Computed values

According to r2SCAN+rVV10, HfTiSe3 (R3m, No. 160) has an atomic volume of 22 A^3/atom.
According to r2SCAN, the (001) surface of BaB3C2N (C2) (remark: may be polar) has a surface energy σ of 1.1 J m-2.
At the r2SCAN+rVV10 level, BAsO3Se (P1, No. 1) shows a calculated band gap E_g of 1.7 eV.
According to r2SCAN, K5Ga2O5(NO3) (P-62c, No. 190) has a heat of formation of -1.6 eV per atom.
At the r2SCAN+U level, Cu5Cr2TiO8 (C2/m, No. 12) shows a heat of formation of -1.7 eV per atom.
At the constrained RPA (on r2SCAN's bands without spin) level, Na2NbSe3 (P-1, No. 2) shows a Hund's exchange J_H of the frontier d bands from constrained RPA of 0.23 eV, a frontier d-band interaction-to-bandwidth ratio U/W (cRPA) of 0.87 and a partially screened Coulomb interaction U of the frontier d bands (cRPA) of 1.8 eV.
At the HSE06 level, ZrSnN2 (R3m) shows a calculated E_g (direct) of 2.47 eV and a calculated band gap in the presence of spin-orbit coupling of 1.45 eV.
According to r2SCAN+U, SnV2O5 (Cmcm) has a net spin moment of 0.0 Bohr magnetons per atom.
At the G0W0@HSE06 with spin-orbit coupling level, NaSr2CdSnBi (P3m1, No. 156) shows a signed inversion gap at the G0W0 level (negative when bands are inverted) of 0.41 eV and a persistent inversion energy in the single-shot GW approximation of 0.41 eV.
At the r2SCAN level, Ba2ZnZrS5 (Pnma) shows a D_calc of 4.31 g/cc, an E_compound − E_competing phases of 17 meV atom⁻¹ and an E_coh of 4.83 eV per atom.
According to G0W0@r2SCAN, Sr4Sb2O9 (P21/c) has a smallest direct energy gap from single-shot GW with r²SCAN orbitals and eigenvalues of 4.53 eV and a smallest vertical gap minus band gap by single-shot GW on r2SCAN orbitals of 0.08 eV.
According to r2SCAN, the (101) surface of Co2AsP (P21/m) has a surface energy σ of 1.2 J m-2.
According to r2SCAN+U, Co3ZrO5 (Pca21) has an atomic volume of 12 A^3/atom.
At the r2SCAN+rVV10 level, AgCo2InTe6 (Cm, No. 8) shows a net spin moment of 0.0 Bohr magnetons per atom.
At the r2SCAN+U level, Fe2MoO6 (P2/c, No. 13) shows a D_calc of 4.45 g/cc.
At the r2SCAN+rVV10 level, Ga3CrTe6 (P-31m, No. 162) shows an atomic volume of 30 A^3/atom.